Computed values

DFT (r2SCAN) run on amorphous indium gallium zinc oxide with an atomic ratio of In:Ga:Zn = 1:2:1, Ga atom (bonded to 5 O; to 4 O without the defect; 3.24 Å from the defect) at interstitial H (charge -1; as H on metal; nearest metals Ga at 1.6 Å, Ga at 1.8 Å, Ga at 2.8 Å, In at 3.0 Å and Ga at 3.2 Å) (remark: such values missed their lab check; a learned potential made the glass; usually not the lowest form at this charge; the sign means little, as η is near 1) finished: C_Q (e²qQ/h) of ⁷¹Ga = 20.0 MHz, quadrupolar asymmetry parameter η_Q = 0.97
hybrid DFT (HSE06) run on zinc monoxide, Ru at the Zn position, net spin moment: 5 μB for charge +1, 4 μB for charge 0 (remark: such barriers missed their lab check, and real ones can be far lower) finished: ΔE_b for electron capture, q = +1 (classical, from potential energy curves along the configuration coordinate) = 0.08 eV, Marcus-theory energy barrier to electron capture, initial charge +1 = 0.08 eV, classical barrier for hole capture at charge state 0 (configuration-coordinate diagram) = 0.59 eV, Marcus barrier for valence-band hole capture by the 0 charge state = 0.58 eV
r²SCAN+rVV10 run on Ru(0001)-(2×2) with 0.25 ML of O in hcp sites, C atom (bonded to 3 H and C; C-C 1.51 Å) of intact adsorbed Hf(NEtMe)4, adsorbed at a surface density of 0.57 × 10¹⁴ per cm² finished: distance from C to its nearest bonded H neighbour = 1.09 angstrom, d_max(C–H) = 1.13 angstrom, height relative to the topmost heavy atom of the surface before adsorption = 1.5 angstrom
RPBE on r²SCAN geometries run on Re on Ni's site in amorphous Ni50Zr50, mean over sites (remark: not checked against measurements; a learned potential made the glass; only 2 sites gave a value) finished: E_sub (vs. bulk Re and bulk Ni) = 0.79 eV
LAK on r²SCAN geometries run on amorphous InGaZnO4 of low density (4.75 g/cm³), In atom (bonded to 5 O; 3.94 Å from the defect) at an O vacancy holding one H (charge -1; as H on metal; the missing O was bonded to 2 In, 1 Ga and 1 Zn; nearest metals In at 1.7 Å, Ga at 2.0 Å, In at 2.4 Å, Zn at 2.7 Å and Zn at 3.4 Å) (remark: such values missed their lab check, which had only other elements; a learned potential made the glass; it may ionize in a larger cell; metals trap two of the electrons, and in HSE06 such forms are almost never as stable as charge +1) finished: ¹¹⁵In quadrupolar coupling constant C_Q = -199 MHz
hybrid DFT (HSE06) run on extra O atom at an interstitial site near the amorphous Hf0.5Zr0.5O2/amorphous SiO2 interface, within amorphous Hf0.5Zr0.5O2, 5.8 Å off interface 2, attached to 2 O in charge state q = +2, to 1 Hf and 2 Zr in charge state q = -2 (remark: one site in one model; shallow levels aren't counted; the defect moves or rebonds away from this site; its depth differs with its charge) finished: stable charge state at the VBM of amorphous Hf0.5Zr0.5O2 = 2 e, q(E_F = E_CBM), a-Hf0.5Zr0.5O2 = -2 e
r²SCAN+rVV10 run on boron adatom on platinum (100) (remark: this method missed its lab check on barriers; the saddle lies beneath the surface) finished: E_a for hopping along the fast-diffusion direction = 1.414 eV
RPBE at r²SCAN's lattice run on HfO2 (Pca21), Sc on Hf's site next to interstitial H, charge -2, C1 symmetry, local vibrational mode: the highest of 3 finished: vibrational frequency in the harmonic approximation = 1559 cm⁻¹
DFT (r2SCAN) run on interfacial Zn at coincident Mo(110)/TiN(001), lowest-energy interstitial site, 1 solute per 0.84 nm², 12:10 surface-cell coincidence, twist 26.2°, TiN strain -1.9% and -4.1% (remark: not checked against measurements; an idealized interface, with no sites tried inside the TiN) finished: E_seg vs. substitutional solute in bulk Mo (E_seg < 0: segregation favored) = -0.63 eV
HSE06 on r²SCAN+rVV10 geometries run on monoclinic (P21/c) HfO2 with Gd on 12.5% of the cation sites, Si on 6.25% of the cation sites and compensating vacancies on 3.12% of the O sites, stress-free, one quasi-random Hf26Gd4Si2O62 cell (remark: not checked against measurements; the polar phase is strongly distorted) finished: relative energy (polar Pca2_1 phase = 0) = -24.7 meV per formula unit
DD-PBE0 run on interstitial O at the Σ9 (221)[1-10] symmetric tilt grain boundary in diamond-cubic Si, charge state 0, single solute atom in a 1.33 nm² boundary cell (remark: not checked against measurements) finished: solute trapping energy at the most stable trap site relative to an interstitial site in bulk Si, negative if trapped = -0.48 eV
DFT (r2SCAN) run on non-crystalline In-Zn oxide of metal composition In:Zn = 1:3, O atom (bonded to 3 In and 1 Zn; 3.50 Å from the defect) at an O vacancy with one H 2.4 Å away (charge -1; as H on metal; the missing O was bonded to 1 In and 3 Zn; the metals nearest to the vacant site are In at 1.7 Å, Zn at 1.8 Å, Zn at 2.0 Å, Zn at 2.3 Å and In at 3.3 Å) (remark: not checked against measurements; a learned potential made the glass; it may ionize in a larger cell; metals trap two of the electrons, and in HSE06 such forms are almost never as stable as charge +1; without the cell's charged background, about 0.2 eV higher per unit of positive charge; with the core hole its sign may differ) finished: initial-state contribution to the O 1s binding energy shift from the average over O atoms in the defect-free film = -0.05 eV, initial-state chemical shift of the O 1s XPS binding energy from the same atom's defect-free value = 0.02 eV
HISS run on extra O atom at an interstitial site near the amorphous HfO2/amorphous InGa3Zn2O8 interface, a-InGa3Zn2O8, 0.2 Å from interface 1, neighbours 1 Hf + 1 O + 1 Zn at q = 0, 1 Hf + 1 In + 1 Zn at q = -2 (remark: one site in one model; a metastable level in HSE06; not converged with the cell's size; the same calculation in HSE06 missed its lab check) finished: thermodynamic charge-state transition energy (0/-1) measured from the valence band top of amorphous InGa3Zn2O8 = 2.56 eV
DFT (r2SCAN) run on amorphous indium gallium zinc oxide with an atomic ratio of In:Ga:Zn = 3:2:1, O atom (bonded to 2 In, 1 Ga and 1 Zn; 3.15 Å from the defect) at an O vacancy holding one H (charge +1; as H on metal; the missing O was bonded to 2 In and 1 Ga; nearest metals Ga at 1.8 Å, In at 2.2 Å, In at 2.3 Å, In at 3.6 Å and Ga at 3.7 Å) (remark: such values missed their lab check; a learned potential made the glass) finished: C_Q(¹⁷O) = 3.19 MHz, quadrupolar asymmetry parameter η_Q = 0.73
DFT (r2SCAN) run on titanium (P63/mmc), (10-11) slab, surface relaxed with 1×1 periodicity, 15.6 Å slab terminated at a 1.86 Å interplanar gap (remark: in r2SCAN the structure is unstable, or nearly so, even before it's strained; r2SCAN probably overstates the clean faces' magnetism) finished: E_vac − E_F = 4.01 eV [lab value: Ti (hcp, P63/mmc): work function = 4.33 eV]
DFT (r2SCAN) run on amorphous indium gallium zinc oxide with an atomic ratio of In:Ga:Zn = 2:1:3, Zn atom (bonded to 4 O; to 5 O without the defect; 2.41 Å from the defect) at an O vacancy (charge 0; the missing O was bonded to 3 In and 1 Zn; nearest metals In at 2.2 Å, In at 2.3 Å, Zn at 2.4 Å, Zn at 3.2 Å and Zn at 3.2 Å) (remark: such values missed their lab check; a learned potential made the glass; it may ionize in a larger cell; includes a lasting rearrangement of the glass) finished: zinc-67 quadrupolar coupling C_Q = 19.8 MHz, quadrupolar asymmetry parameter η_Q = 0.77